- β-Si3N4(0001) with 6.0 NH2 and 6.0 NH per nm², reaction N-H* + InCl3 → N-InCl2* + HCl (first ligand exchange), 1.50 nm² cell: r²SCAN+rVV10 change in the cell's outward dipole (after the step, with any gaseous product gone, from the surface before the step) -1.12 e Å
- (2×1) Si0.5Ge0.5(100) with one chlorine atom chemisorbed on each atom of the surface dimers, etch step (*Ge)(*Si)GeCl2 → the surface without it + GeCl2(g) (GeCl2 leaving; once the site has reacted with 1 HCl), at the Ge that starts bonded to Cl at 2.17, Cl at 2.18, Si at 2.41 and Ge at 2.45 Å, whose 2.41 Å bond breaks, whose 2.45 Å bond breaks, 1.22 nm² cell: r²SCAN+rVV10 (remark: includes the strain of a crowded layer; one random arrangement of the alloy) change in the cell's outward dipole (after the step, with any gaseous product gone, from the surface before the step) 0.08 e Å
- H-covered AlN(000-1) surface, reaction Zn(C2H5)2(g) + H* → ZnC2H5* + C2H6(g) (exchange with a surface group; the molecule's C atom bonds to the surface group's H atom, and the rest of the molecule stays on the surface) at a surface N atom, top layer 75% H-covered, surface cell of 1.00 nm²: r²SCAN+rVV10 change in the cell's outward dipole (at the transition state, from the surface before the step) -0.28 e Å, change in the cell's outward dipole (after the step, with any gaseous product gone, from the surface before the step) -0.29 e Å
- (101) surface of α-cristobalite SiO2 with 4.9 chlorine atoms per square nanometer, etch step (*O)3SiCl + HF(g) → (*O)2SiClF + *OH (HF breaking the Si-O back bond), cell area 1.63 nm²: r²SCAN+rVV10 change in the cell's outward dipole (with the products adsorbed, from the surface before the step) 0.06 e Å
- H-terminated Si(110) (one H per surface Si atom), etch step (*Si)(*SiH)2SiH + Cl2(g) → (*Si)(*SiH)SiHCl + *SiHCl (Cl2 breaking the Si-Si chain bond), cell area 1.25 nm²: r²SCAN+rVV10 change in the cell's outward dipole (after the step, with any gaseous product gone, from the surface before the step) -0.17 e Å
- Ge(100)-(2×1):I with one I per dimer atom, etch step (*Ge)2(*GeI)GeI + HI(g) → (*Ge)2GeI2 + *GeHI (HI breaking the Ge-Ge dimer bond), cell area 1.28 nm²: r²SCAN+rVV10 change in the cell's outward dipole (at the transition state, from the surface before the step) -0.07 e Å, Hirshfeld charge of the reacting I atom (at the transition state) -0.07 e, Hirshfeld charge of the reacting H atom (at the transition state) -0.04 e, change in the cell's outward dipole (with the products adsorbed, from the surface before the step) 0.01 e Å
- hydroxylated In2O3(111) surface of the bixbyite phase, with 3.4 bridging OH per nm², reaction O-H* + SiCl4 → O-SiCl3* + HCl (first ligand exchange), cell area 1.78 nm²: r²SCAN+rVV10 change in the cell's outward dipole (after the step, with any gaseous product gone, from the surface before the step) -0.36 e Å
- pristine GaAs(110), etch step *AsH + HF(g) → F (on 1 Ga) + *AsH-H (HF splitting its H-F bond; once the site has reacted with 1 HF), cell area 1.35 nm²: r²SCAN+rVV10 change in the cell's outward dipole (at the transition state, from the surface before the step) -0.13 e Å, change in the cell's outward dipole (with the products adsorbed, from the surface before the step) -0.19 e Å